DFT results

isolated Hf adatom on H-covered Ru(0001) (1 ML H, fcc sites)
functional: r²SCAN+rVV10
shortest distance to an H atom at the transition state of the lowest-barrier hop: 2.13 Å
vertical distance above the clean surface's outermost atom at the saddle of the minimum-barrier hop: 0.91 Å
net Bader charge at the saddle point of the lowest-energy hopping path: 1.38 e
adatom spin moment magnitude (Hirshfeld) at the lowest-barrier hopping saddle point: 0.00 μ_B

isolated Mg atom adsorbed on diamond(111) capped by a full monolayer of H, one per top C atom
functional: r²SCAN+rVV10
shortest distance to an H atom at the most stable adsorption site: 3.37 Å
vertical adatom height in the most favourable adsorption site, referenced to the clean surface's outermost atom: 3.04 Å
net Bader charge at the lowest-energy adsorption site: 0.04 e
magnitude of the adatom's Hirshfeld magnetic moment (spin only) at the lowest-energy site: 0.00 μ_B

isolated Ga adatom on H-passivated Si(111) with one H per top-layer Si atom
functional: r²SCAN+rVV10
remark: may depend on the cell and k-mesh
shortest distance to an H atom at the most stable adsorption site: 2.40 Å
vertical adatom height in the most favourable adsorption site, referenced to the clean surface's outermost atom: 0.50 Å
magnitude of the adatom's Hirshfeld magnetic moment (spin only) at the lowest-energy site: 0.04 μ_B